DFT results

formula  space group  system  functional  result  measured
hafnium arsenide (HfAs$_2$)  Pnma  interstitial C atom (C$_{\mathrm{i}}$)  DFT (r2SCAN)  binding energy for single-C insertion -3.57 eV; effective volume of one added carbon atom 12.5 Å³; net spin moment change of the simulation cell after inserting one carbon atom 0.00 μ_B  -
alforsite (Ba$_5$(PO$_4$)$_3$Cl)  -  -  hybrid DFT (HSE06)  computed direct band gap 6.90 eV; computed E$_g$ (with SOC) 6.85 eV; mass per unit volume 4.72 g/cm3; ΔE vs. competing phases -29 meV per atom  density = 4.83 g/cm³ (alforsite, apatite type)
rubidium cadmium germanide (RbCdGe)  P2$_1$/c  -  DFT (r2SCAN)  V/N 30.3 Å³/atom  -
Ge16 O48 Ru1 Sr15  I4mm  -  DFT (r2SCAN)  mass per unit volume 6.30 g/cm3; ΔE vs. competing phases 126 meV per atom; cohesion energy 5.22 eV per atom; density of states at the Fermi level 0.06 per eV per atom  -